[transition-state theory on rev-vdW-DF2//r²SCAN+rVV10] amorphous MoO3 with 4.1 OH per nm² (a model of molybdenum's native oxide), carrying the product of O-H* + MoO2Cl2 → O-MoO2Cl* + HCl, reaction MoO2Cl* + H2 → (MoO2Cl·H2)* (with its H-H bond parted), surface cell area 1.46 nm², p = 10 Pa (remark: not checked against measurements; a structure isn't fully relaxed; one patch of a glass that a learned potential made; the path was followed in a higher electronic state; the precursor's own reaction is doubtful; with estimated vibrations): log10 of the rate constant of the reaction from the adsorbed state in s⁻¹ (250 °C) = -6.1
[transition-state theory on rev-vdW-DF2//r²SCAN+rVV10] methylated amorphous SiO2 as a model for SiOCH, with 2.8 Si–CH3 nm⁻² and 1.4 OH nm⁻², reaction iPrOH → OiPr* + H* (by O-H scission, opening one of the surface's Si-O bonds; iPrOH = isopropanol), surface cell area 1.45 nm², p = 10 Pa (remark: this method missed its lab check on sticking probabilities; one patch of a glass that a learned potential made; the slab may have a lower form; with estimated vibrations): log10 of the rate constant of the reaction from the adsorbed state in s⁻¹ (250 °C) = -1.5
[transition-state theory on rev-vdW-DF2//r²SCAN+rVV10] amorphous Si2N2O functionalized with NH2 at 1.7/nm², OH at 3.4/nm² and NH at 3.4/nm², reaction N-H* + HfCp(NMe2)3 → N-Hf(C5H5)(NMe2)2* + HNMe2 (HfCp(NMe2)3 = (cyclopentadienyl)tris(dimethylamido)hafnium), surface cell area 1.18 nm², p = 10 Pa (remark: this method missed its lab check on sticking probabilities; a lower path may exist; its edge-sharing tetrahedra may be unusually reactive; one patch of a glass that a learned potential made; the slab has a lower form; with estimated vibrations): log10 of the rate constant of the reaction from the adsorbed state in s⁻¹ (250 °C) = 6.7
[transition-state theory on optB88-vdW//r²SCAN+rVV10] a-Si3N4 with 4.3 NH2/nm² and 4.3 NH/nm², reaction [C5HF6O2]* + Ru(EtCp)2 → EtCp* + [C5HF6O2]Ru(EtCp) (Ru(EtCp)2 = bis(ethylcyclopentadienyl)ruthenium) at a full inhibitor layer of hexafluoroacetylacetone (enol) (bound by Hhfac + NH2* → C5HO2F6* + NH3; 1.7 per nm²), surface cell area 1.16 nm², p = 10 Pa (remark: not checked against measurements; from a constrained structure, not a true saddle; its edge-sharing tetrahedra may be unusually reactive; one patch of a glass that a learned potential made; the slab has a lower form; with estimated vibrations): log10 of the rate constant of the reaction from the adsorbed state in s⁻¹ (250 °C) = -34.5